First-principles data

compound & symmetry & theory & compression modulus [GPa] \\
\hline
U$_4$Na$_3$KO$_{12}$ & #204 & r2SCAN+U & 106 \\
VTi$_3$C$_4$ & #221 & r2SCAN & 277 \\
NbTiCSe & #62 & PBE & 171 \\
Ir$_5$Er$_2$B$_2$ & #166 & PBE & 221 \\
HoAu3 & C2/m & PBE & 107 \\
Mg$_2$YSi$_2$ & #123 & r2SCAN & 74 \\
LaPt2Ge2 & P4/nmm & r2SCAN & 137 \\
RbAuF2 & Pa-3 & r2SCAN & 16 \\
gamma'-molybdenum monocarbide & #194 & r2SCAN & 364 \\
NiCo$_2$S$_4$ (nickel cobalt sulfide) & #227 & PBE & 128 \\
BeB$_5$P$_3$ & #215 & PBE & 169 \\
BaCeO3 & Pnma & r2SCAN & 109 \\
ordered Hf$_{0.5}$Ti$_{1.5}$Mo & #44 & PBE & 145 \\
Al$_4$InCoHf & #123 & r2SCAN & 118 \\
SnAgSr & #187 & r2SCAN & 44 \\
CsCl-type GaRu & - & r2SCAN & 227 \\